[DFT-PBEsol] monoclinic SrGeNb₂O₈ (space group #12), biaxially strained by -1% in the (001) plane: atomic volume = 15 Å3/atom
[SevenNet-l3i5 (machine-learned potential)] hexagonal Mg₃Ir₂RuIn₃ intermetallic (space group #189) (remark: without LO-TO splitting): ω_max(Γ) = 295 cm⁻¹
[rigid-ion Morse (force field)] hexagonal zinc oxide ZnO (space group #186): min. optical phonon freq. at Γ (imag. as negative) = 30.32 cm⁻¹
[DFT-PBEsol] monoclinic Cs₃Fr₃H₂F₄ (space group #12): reciprocal of the direction-averaged inverse hole effective mass = 6.934 m0, Hill-averaged shear modulus GH = 9.31 GPa, Young's modulus E in the Hill approximation = 23.90 GPa, highest zone-center phonon frequency of the computed cell = 672.2 cm⁻¹, excess enthalpy over a mechanical mixture of P3̄m1 Fr₃HF₂ and P3̄m1 Cs₃HF₂ = 1.291 meV atom⁻¹, polycrystalline Poisson's ratio ν (Hill average) = 0.283
[DFT-PBEsol] tetragonal Hf₂WAg intermetallic (space group #123): E_form = 0.0 eV/atom
[mBEEF] orthorhombic vanadium molybdenum tantalum sulfide VMo₂TaS₈ (space group #25): D(E) averaged from about 0.4 eV below to about 0.4 eV above EF = 0.462 states/eV per atom
[PET-MAD-S 1.6 (machine-learned potential)] tetragonal NbWRhAl intermetallic (space group #99): Hill-averaged shear modulus GH = 62.90 GPa, Young's modulus E in the Hill approximation = 170.4 GPa, elastic tensor component C11 = 249.4 GPa, elastic tensor component C12 = 190.7 GPa, elastic tensor component C13 = 149.1 GPa, elastic tensor component C33 = 277.4 GPa
[optB86b-vdW] tetragonal ZrVSn intermetallic (space group #139): E_form = -0.3 eV/atom